crystal & system & method & remark & net s spin on the atom (in its PAW sphere) [electrons] & net p spin on the atom (in its PAW sphere) [electrons] & net d spin on the atom (in its PAW sphere) [electrons] \\
\hline
a-InGaZnO$_4$ at a low density of 5.53 g/cm³ & In atom (neighbours O at 2.05, 2.09, 2.15 and 2.40 Å; nearest metal Ga at 2.89 Å; 1.83 Å from the defect) at an O vacancy (charge +1; the missing O was bonded to 1 In and 2 Ga; nearest metals Ga at 1.7 Å, In at 1.8 Å, Ga at 2.5 Å, Zn at 3.4 Å and In at 3.4 Å) & HSE06 on r²SCAN geometries & a learned potential made the glass; this form is never the stable one in HSE06 & 0.048 & 0.050 & 0.020 \\